We ran r²SCAN on orthorhombic Pd3Ta(0 0 1) surface in #59 (9.7 Å thick) and found that its WF is 4.79 eV.